| Compound | Space group | Functional | Calculated energy gap [eV] |
|---|---|---|---|
| AcRb3F6 | P21/c | HSE06 | 7.65 |